{"formula": "Si (silicon)", "sg": "C2/m", "case": "+1.2% biaxial strain parallel to (010)", "xc": "WC", "remark": "doubtful: the k-points may have missed a band edge, or a crossing of bands", "electron effective mass [m_e]": 0.30, "measured": "unstrained Si (phase not stated): electron mass = 0.19 m_e (smallest effective mass)"}
{"formula": "Al5PSb4", "sg": "I-4", "case": "at 1.5 GPa", "xc": "SCAN", "remark": "doubtful", "electron effective mass [m_e]": 0.33}
{"formula": "ordered Si0.5Ge0.5", "sg": "I-4", "case": "in the SiSn lattice", "xc": "MS2", "remark": "doubtful: the gap is so narrow that the bands may be inverted", "electron effective mass [m_e]": 0.02}
{"formula": "As1 F5 Mg1", "sg": "Immm", "xc": "v2-sregTM", "remark": "doubtful", "electron effective mass [m_e]": 0.97}
{"formula": "Br7 Sr1 Ta1", "sg": "P2_1/m", "xc": "DFT-r2SCAN", "remark": "doubtful", "electron effective mass [m_e]": 3.30}
{"formula": "C5H5FIN", "sg": "P2_1/m", "xc": "PBEsol+D3(BJ)", "remark": "doubtful", "electron effective mass [m_e]": 2.38}
{"formula": "Pb2BeCd3Se6", "sg": "P3m1", "xc": "DFT-HSE06", "electron effective mass [m_e]": 0.64}
{"formula": "Br2 Li4 O1", "sg": "I4/mmm", "case": "+2% biaxial strain parallel to (110)", "xc": "DFT (LDA)", "electron effective mass [m_e]": 0.42}